Computed values

r²SCAN molecular dynamics gives one impact of a neutral 50 eV Ar atom on Si(111), with one Cl on each top Si atom (incident along the normal, aimed at a point 0.1 Å from the highest Si atom, on a line that passes 0.10 Å from Cl 2.1 Å above the top and 0.10 Å from Si at the top, slab at 0 K, depths below the host's highest atom, negative above it) (remark: one trajectory, not a mean) a kinetic energy (KE) of the substrate atoms at a simulation time of 219.9 fs of 6.84 eV and a kinetic energy (KE) of the substrate atoms at a simulation time of 303.9 fs of 5.49 eV.